DFT results

Compound; Space group; System; Functional; Remark; γ_surf [J/m²]
TiPtSi₂; Pmn2₁; (100)-oriented surface, 8.1 Å film; PBE; -; 1.1
B4 zinc oxide; -; (101̄0)-oriented surface, 5.6 Å film; PW91; doubtful: it includes the strain energy of another functional's geometry; 1.0
TiSiC₂; P6₃mc; (101̄0)-oriented surface, 8.4 Å film; PBEsol; -; 2.0
ZrTiSi₂; Pmn2₁; (100)-oriented surface, 7.5 Å film; PW91; doubtful: it includes the strain energy of another functional's geometry; 1.9
ScAl₂P₃; P6̄m2; (112̄0)-oriented surface, 7.2 Å film; PBE; doubtful: it includes the strain energy of another functional's geometry; 0.8
Li₄NCl; R3̄m; (112̄0)-oriented surface, 7.2 Å film; PBEsol; -; 0.6
PtPdSi2; Pmc21; (010) surface, 6.1 Å film; PET-OMat-S (machine-learned potential); -; 1.7
YScAl₂N₄; R3̄m; (112̄0)-oriented surface, 4.7 Å film; PBEsol; -; 2.6
pyrite-type palladium diarsenide; -; (001)-oriented surface, 8.9 Å film; PBE; doubtful: it includes the strain energy of another functional's geometry; 0.9
LaCu₂Si₂; I4/mmm; (100)-oriented surface, 6.2 Å film; PBE; -; 1.4
WC-type vanadium nitride; P6̄m2; (112̄0)-oriented surface, 6.8 Å film; PBEsol; -; 3.7
WTiO₄; Imm2; (100)-oriented surface, 6.0 Å film; PBE; -; 0.4